Calculated properties

[r²SCAN-L] stannite Cu2ZnGeS4 (I-42m) (remark: doubtful: it includes the strain energy of another functional's geometry): formation energy = -0.5 eV/atom